## tetragonal BaPdGa6 (space group P4/mmm), indium at the palladium position, sublattice concentration 1/4
HSE06 results
density of states within about 0.4 eV of the Fermi level: 0.257 states/eV per atom